Crystal  Symmetry  System  Theory  Result
VF4  P21/c, No. 14  start: r²SCAN  spin-polarised G₀W₀@r2SCAN (with PBEsol+U's spin-orbit coupling added)  r2SCAN+G0W0 band gap with SOC 3.96 eV; splitting between majority- and minority-spin CBMs in r²SCAN-based G0W0 with spin-orbit interaction 0.00 eV; energy of the lowest unoccupied d level above the conduction band minimum (G0W0 on r2SCAN, with SOC) 0.00 eV
SnB2O3F2  P31m  -  r2SCAN+rVV10  volume per atom 10 Å³/atom